{"compound": "m-HfO₂", "system": "Mn_Hf, charge -2, spin 5/2, about C1 symmetry, nucleus: Hf with 7 O at 1.96 to 2.28 Å, 3.83 Å from the atom with the most spin", "method": "HSE06", "remark": "hardly checked against measurements for such a metal; the isotropic part lacks core polarization", "principal ¹⁷⁷Hf hyperfine value (smallest in size) [MHz]": 2.04, "principal ¹⁷⁷Hf hyperfine value (middle in size) [MHz]": 2.07, "principal ¹⁷⁷Hf hyperfine value (largest in size) [MHz]": 2.38}